## Co₂AgTe (space group P3̄m1)
DFT (r2SCAN) results
ΔH_f: 0.2 eV atom⁻¹

## ScNbMnAl₃ (space group P6₃mc)
DFT (r2SCAN) results
K_0: 114 GPa